Computed values

According to PET-OMat-S (machine-learned potential), tetragonal HgPbCdMgSe$_{4}$ [I$\bar{4}$, tetragonal] has a Debye temperature from elastic constants of 128.9 K.

According to PET-OMAD-S (machine-learned potential), hexagonal RuSc$_{6}$Se$_{2}$ [P$\bar{6}$2m, hexagonal] has a ΔE$_{f}$ of -0.88 eV per atom.

According to r²SCAN, a (1 0 0) slab of tetragonal InIr$_{2}$U$_{2}$ [P4/mbm, tetragonal] (7.6-Å-thick slab) has a net magnetization of 0.89 μB per atom.

According to r²SCAN, a (1 1 0) slab of monoclinic CoRh$_{2}$Se$_{6}$ [C2/m, monoclinic] (10.7-Å-thick slab) has a γ$_{surf}$ of 1.14 J/m².

At the HSE level, cubic AgScRb$_{2}$F$_{6}$ [Fm$\bar{3}$m, cubic] shows a calculated largest gap near E$_{F}$ of 5.160 eV and a calculated HOMO-LUMO gap of 5.160 eV.

At the GGA-PBEsol level, Co substituting for Cr in YbCr4Al8 [I4/mmm] (25% Co) shows a spin polarisation in the vicinity of the Fermi level of -2.91 %, a total magnetic moment per cell of 4.175 Bohr magnetons and a highest spin magnetic moment among all atomic sites of 2.015 Bohr magnetons.

According to HSE, the (100) surface of In5PAs2Sb2 [Imm2] (6.6 Å film) has a calculated bandgap energy of 0.91 eV.

At the MACE-MPA-0 (machine-learned potential) level, sulfur incorporated on the oxygen sublattice (1-fold site) in triclinic Sn$_{3}$PO$_{4}$F$_{3}$ [P1, triclinic] (1 out of 12) shows a ΔE$_{sub}$ of 3.23 eV.

According to AM05, monoclinic CaSrBa$_{2}$Se$_{4}$ [P2/m, monoclinic] has a calculated bandgap energy of 1.92 eV.

According to r2SCAN+SOC, tantalum incorporated on the titanium sublattice (site 2 of 2) in hexagonal SnTi$_{4}$C$_{2}$P [P$\bar{6}$m2, hexagonal] (1 out of 16) has an electronic DOS in a window of about ±0.4 eV centered on the Fermi energy of 0.345 states/eV per atom.

At the rev-vdW-DF2 level, SrThBr6 [Pmma] (remark: doubtful: it includes the strain energy of another functional's geometry) shows a ΔE$_{f}$ of -2.16 eV per atom.

According to LDA, a (0 1 0) slab of monoclinic NbTaP$_{2}$ [Pc, monoclinic] (14.1-Å-thick slab) (remark: doubtful: it includes the strain energy of another functional's geometry) has a γ$_{surf}$ of 2.83 J/m².